Simulation summary

| Crystal | Space group | Case | Method | Remark | Result |
|---|---|---|---|---|---|
| Ti2FePt (1 1 0) surface | P4/mmm | thickness t = 4.0 Å | DFT (r2SCAN) | - | density of electronic states g(E) within roughly 0.2 eV on either side of the Fermi level 0.780 states/eV per atom |
| ScAg2GaS4 | I-4 | Hg substitutional on Ga (Hg_Ga), 1-in-5 replacement | DFT (PBEsol) | - | energy of substitution 2.4 eV |
| BaSr2Sc2O6 (1 0 1) surface | I4/mmm | thickness t = 12.0 Å | hybrid DFT (HSE06) | - | ionisation energy 5.2 eV |
| In6Al2N4AsP3 | Cm | - | DFT (r2SCAN) | - | ΔE_f -0.2 eV per atom |
| HfRuSb | F-43m | - | DFT (r2SCAN) | - | average volume per atom 21 Å³ per atom |
| Sr2GeO4 | P21/c | B substitutional on Ge (B_Ge), 1-in-4 replacement | LC-ωPBE | - | calculated energy gap between occupied and unoccupied states 8.304 eV; total magnetization of the cell 1 μB; max. atomic spin moment m_s 0.613 μB |
| Ca2OsInO6 | P21/c | Ga substitutional on In (Ga_In), 1-in-4 replacement | DFT (r2SCAN) | not the ground state | energy of substitution -0.3 eV |
| Cs2GeSe4 | P-1 | neutral vacant Se site (Va_Se) (site 1 of 3), 28-atom supercell | mBJ | - | calculated max. energy gap near E_F 2.117 eV; calculated energy gap between occupied and unoccupied states 2.117 eV |
| Fe4Pt2Pd2Ni | C2/m | - | PET-OMat-S (machine-learned potential) | - | bulk modulus K 173 GPa |
| Mg2CuGaSe4 | I-42m | As substituting for Se, 1 in 20 | DFT (PBEsol) | doubtful: the moment doesn't fit the electron count, so bands are partly filled on this k-mesh | calculated max. energy gap near E_F 0.839 eV; calculated energy gap between occupied and unoccupied states 0.000 eV |
| Zr5Ru4Cu (1 1 0) surface | P4/mmm | thickness t = 9.1 Å | WC | - | density of electronic states g(E) within roughly 0.2 eV on either side of the Fermi level 0.827 states/eV per atom |
| YCuF6 | R-3 | neutral O at an interstitial site (O_i), 32-atom cell, chemical potentials of the pure elements | DFT (LDA) | doubtful: it includes the strain energy of another functional's geometry | formation energy E_f 1.6 eV |
| Zr2NbSi2 | P4/mbm | neutral vacant Zr site (Va_Zr), 30-atom supercell | DFT (r2SCAN) | - | average displacement of first-nearest-neighbor atoms away from the defect site -0.055 angstrom; maximum atomic displacement in the host lattice 0.117 angstrom |
| Sc5SnBi4 (1 1 0) surface | I4/m | thickness t = 6.6 Å | r2SCAN+SOC | - | workfunction 4.3 eV |
| NaPSe3 | P-1 | (100) surface, 5.9 Å film | SG4 | - | ionisation energy 5.4 eV |
| Ga7AlSe6S2 | P3m1 | neutral vacant Se site (Va_Se) (site 6 of 6), 48-atom supercell | HSE06+D3(BJ) | - | calculated max. energy gap near E_F 1.324 eV; calculated energy gap between occupied and unoccupied states 1.324 eV |